Computed values

When a (010) surface slab of TiSi (about 8 Å thick, with hafnium in place of the outermost titanium) is calculated with DFT-PBE, the work function is 3.6 eV. We ran DFT-PBEsol on zirconium incorporated on the hafnium sublattice (site 1 of 3) in Hf$_3$TiC$_2$N$_2$ in R3m (16.7% Zr-doped) and found that its lattice constant a is 3.183 Å, its unit-cell parameter c is 31.00 Å, its doped-site bond distance d$_{avg}$, averaged over the 6 nearest neighbours is 2.282 Å and its volume change per atom is 0.520 %. When a neutral silver interstitial in Ag$_3$IBr$_2$ in P$\bar{3}$m1 (24-atom cell, μ$_i$ = μ$_i$(pure element)) is calculated with DFT-PBE, the formation energy E$_f$ is 1.5 eV. When LaYSb2 in R-3m is calculated with DFT-PBEsol, the electronic density of states near the Fermi level (within about 0.2 eV) is 0.157 states/eV per atom and the Fermi-surface average of v$_F$ is 6.067 10⁵ m/s.